At the r2SCAN meta-GGA level, TaBe2B6 (P63/mmc) shows a volume of 8.1 Å³/atom.
According to HSEsol, tetragonal TmAgTe₂ has a volume of 27.8 Å³/atom.
According to r2SCAN meta-GGA, ScFe₄P₂ (scandium iron phosphide) (P4₂/mnm, no. 136) has a volume of 13.1 Å³/atom.
According to DFT (PBE), the Eu-Pt-Bi compound EuPtBi (Pnma, no. 62) has a volume of 25.4 Å³/atom.
According to DFT (PBE), the Li-Ba-Bi compound LiBaBi (Pnma, no. 62) has a volume of 32.7 Å³/atom.
According to r2SCAN meta-GGA, CuAu₃S₂ (copper gold sulfide) (C2/m, no. 12) has a volume of 23.3 Å³/atom.
At the r2SCAN meta-GGA level, Y4Rh4Si7 (Cmcm) shows a volume of 17.7 Å³/atom.
According to r2SCAN meta-GGA, KCaLaWO₆ (F4̄3m, no. 216) has a volume of 14.0 Å³/atom.